Calculated properties

amorphous SiO2 with 4.1 OH per nm², reaction O-[C4H12NSi]* + HfCp2Cl2 → O-Hf(C5H5)2Cl* + [C4H12NSi]Cl (HfCp2Cl2 = dichlorobis(cyclopentadienyl)hafnium) at a full inhibitor layer of bis(dimethylamino)dimethylsilane (bound by SiMe2(NMe2)2 + H* → SiC4H12N* + C2H7N; 2.1 per nm²), 1.45 nm² cell by optB88-vdW//r²SCAN+rVV10 (remark: not checked against measurements; a higher saddle may lie on the way; one patch of a glass that a learned potential made; the slab has a lower form) -> saddle-point energy relative to the isolated reactants 2.02 eV, surface reaction barrier starting from the adsorbed state 3.18 eV
amorphous Si$_3$N$_4$ with surface densities of 4.3 NH$_2$ and 4.3 NH per nm², reaction N-H* + TiCl4 → N-TiCl3* + HCl at a full inhibitor layer of acetic acid (bound by AcOH + NH2* → C2H3O2* + NH3; 4.3 per nm²), less one molecule per cell,, 1.16 nm² cell by r²SCAN+rVV10 (remark: not checked against measurements; its edge-sharing tetrahedra may be unusually reactive; one patch of a glass that a learned potential made; the slab has a lower form) -> saddle-point energy relative to the isolated reactants -0.15 eV, surface reaction barrier starting from the adsorbed state 1.28 eV, ΔE, separated reactants → adsorbed products -0.39 eV, ΔE$_{rxn}$ (separated reactants → separated products) -0.35 eV